Task: estimate the r2SCAN result for monoclinic Sn₃Si₃Bi [P2₁/c].
Answer: total magnetic moment per atom 0.00 μB per atom

Task: estimate the r2SCAN result for orthorhombic SrHfPtAu₂ [Pmma].
Answer: total magnetic moment per atom 0.00 μB per atom